Task: estimate the DFT-PBEsol result for tetragonal HfPt5Pb2 (I4/mmm).
Answer: compression modulus 172 GPa